transition-state theory on r2SCAN+rVV10 run on bare Ru(0001), reaction [C5H14NSi]* + Ti(NMe2)4 → NMe2* + [C5H14NSi]Ti(NMe2)3* (Ti(NMe2)4 = tetrakis(dimethylamido)titanium) at a full inhibitor layer of (dimethylamino)trimethylsilane (bound by SiMe3(NMe2) → SiC5H14N* + ½ H2; 1.9 per nm²), 1.57 nm² cell, gas at 10 Pa (remark: not checked against measurements; from a constrained structure, not a true saddle; with estimated vibrations) finished: lg(r_net / s⁻¹) per site, competing pathways excluded, T = 150 °C = -26.4, lg(r_net / s⁻¹) per site, competing pathways excluded, T = 250 °C = -22.7, lg(r_net / s⁻¹) per site, competing pathways excluded, T = 350 °C = -20.5
r2SCAN+rVV10 run on ZrO2(-111) (monoclinic, hydroxylated, bridging OH at 4.5 nm⁻²), N atom (bonded to 2 C and Si, and to Zr of the surface) of intact adsorbed SiMe3(NMe2), adsorbed at a surface density of 0.75 × 10¹⁴ per cm² (remark: a bond of the surface opens) finished: interatomic distance between bonded N and C atoms = 1.48 Å, interatomic distance between bonded N and Si atoms = 1.80 Å, N–Zr bond length to the surface = 2.65 Å, vertical offset Δz from the highest non-H atom of the pre-adsorption surface = 1.2 Å
r2SCAN on HSE06 geometries run on diamond cubic silicon, Pd_Si, charge +1, spin 1/2, about C3v symmetry, nucleus: Si with 3 Si at 2.34 to 2.38 Å and 1 Pd at 2.38 Å, 3.99 Å from the atom with the most spin, mean of 3 alike (remark: rough, as it's sensitive to the k-mesh; the isotropic part lacks core polarization) finished: ²⁹Si Fermi contact term = -10.4 MHz, silicon-29 dipolar hyperfine coupling constant (A∥ − A_iso)/2 = -3.74 MHz
LAK on r2SCAN geometries run on In2O3 (amorphous), hydroxyl's H at interstitial H (charge +1) (remark: such values missed their lab check, which had only other elements; a learned potential made the glass; some sites aren't minima in HSE06; some sites include a lasting rearrangement of the glass) finished: unsigned quadrupolar coupling C_Q of the ²H nucleus, average of 16 sites = 0.237 MHz, smallest ²H NMR quadrupolar coupling magnitude C_Q in a set of 16 sites = 0.101 MHz, ²H nuclear quadrupole coupling constant C_Q (absolute value, maximum over 16 sites) = 0.299 MHz, 1σ spread in the magnitude of C_Q(²H) across 16 sites = 0.051 MHz, size of the quadrupole coupling C_Q of ²H (mean over the 4 sites where its O is bonded to 2 In) = 0.233 MHz, size of the quadrupole coupling C_Q of ²H (mean over the 11 sites where its O is bonded to 3 In) = 0.236 MHz
PBEsol run on fcc elemental silver, Cr_Ag (remark: this method missed its lab check) finished: change in defect formation energy at -1.5% volumetric strain under hydrostatic deformation = -12 meV, change in defect formation energy at +1.5% volumetric strain under hydrostatic deformation = 11 meV, formation energy relative to the unstrained crystal at -2% biaxial strain in the (111) plane = -9 meV, formation energy relative to the unstrained crystal at +2% biaxial strain in the (111) plane = 27 meV, ΔE^f (σ ∥ [100], ε = -1%) = 0 meV, ΔE^f (σ ∥ [100], ε = +1%) = 2 meV
r2SCAN run on amorphous 5:1:6 indium-gallium-zinc oxide, O atom (bonded to 2 In and 2 Zn at 2.05 to 2.26 Å), melt-quench model no. 3, without defects (remark: such values missed their lab check; a learned potential made the glass) finished: ¹⁷O NMR quadrupolar coupling parameter C_Q = -3.55 MHz, η (EFG) = 0.28
HSE06 ΔSCF on r2SCAN+rVV10 geometries run on amorphous InGaZnO4 with 6.9 OH per nm², C atom (bonded to 3 H and O) of intact adsorbed MeOH, coverage 0.86 per nm² (remark: its lab check passed, but had no case like this; one small patch, and a learned potential made the glass; the surface is metastable, as it has a lower form; at best metastable, as a reacted form is lower) finished: binding energy Eb of the carbon 1s level with respect to the vacuum level of the surface without adsorbates (calibrated to one measured line) = 291.82 eV
ωB97M-V/SMD//B3LYP-D4 run on the aqueous cleavage of the Si-C bond of Si(OH)3-CH2CH2SiH3 (a cluster model of SiC or SiCO) by acid hydrolysis with H3O⁺, 3 further explicit waters, etchant at 1 mol/L, dissociative path (remark: this method missed its lab check; probably too high, as the hydronium must stay beside the bond) finished: complexation free energy at 25 °C (reactant complex minus separated reactants) = 27.0 kJ/mol, Gibbs energy of the first transition state relative to the separated reactants (Si-C breaks and 2 H transfers, 25 °C) = 188.9 kJ/mol, G_INT − ΣG(isolated reactants) at 25 °C for the bond-broken intermediate with the vacated site unoccupied = 107.4 kJ/mol, Gibbs energy ΔG of the post-reactive complex relative to the reactants at infinite separation (25 °C) = -58.1 kJ/mol
RPBE//r2SCAN+rVV10 run on hydroxylated α-cristobalite SiO2(101) (4.9 OH/nm², single silanols), etch step (*O)3Si(SH) + H2O(g) → (*O)3Si(OH) + H2S(g) (H2O replacing SH), 1.63 nm² surface cell (remark: r2SCAN+rVV10 missed its lab check on barriers; a higher saddle may lie on the way) finished: intrinsic activation barrier (referenced to the adsorbed reactants) = 1.47 eV, TS energy relative to isolated reactants = 1.06 eV, reverse barrier height measured from the adsorbed product state = 1.67 eV
ωB97M-V//ωB97X-D3(BJ) run on gas-phase dissociative ionization e⁻ + PtMe(cod) → Pt(cod)⁺ + CH3 + 2 e⁻, cod: 1,5-cyclooctadiene (remark: not checked against measurements) finished: 0 K thermochemical limit for the reaction = 8.59 eV
PBEsol (partly with r2SCAN force constants) + T-matrix run on 4H-silicon carbide, Ta_C, polytype 4H, site C(k), defect charge +1, Ta off-site after relaxation (remark: not checked against measurements; the defect's scattering is probably a little low; a weak resonance can come from the cell's size; from a small supercell, whose images affect the defect strongly) finished: resonance frequency for phonon scattering = 3.3 THz
r2SCAN ΔSCF on HSE06 geometries run on a-SiO2/a-InGaZnO4 stack (model 2), O atom (bonded to 2 Si at 1.59 to 1.62 Å with an angle of 133°; 4.9 Å from the defect's centre; 4.7 Å into the amorphous SiO2 from the interface) at an O vacancy (charge 0; 4.4 Å into the amorphous SiO2 from the interface) in a stack (remark: atoms' shifts narrowly missed their lab check; one small model of the interface; includes this model's interface dipole) finished: O 1s CLS vs. mean BE inside defect-free a-InGaZnO4 = 2.05 eV